According to ωB97M-V//ωB97X-D3(BJ), gaseous CrO2(OiPr)2 (name: diisopropoxodioxochromium) has a Cr 3d character of the excess-electron orbital in the relaxed anion of 63 %, an O 2p character of the excess-electron orbital in the relaxed anion of 29 %, a residual weight of the relaxed anion's extra-electron orbital after projecting out the occupied free-atom shells of 6 % and a r_rms of the extra electron's orbital in the relaxed anion of 1.3 Å.